[MACE-MPA-0 (machine-learned potential)] triclinic CuCd₂As₂O₈ (P1̄, no. 2): average volume per atom = 14.6 Å3/atom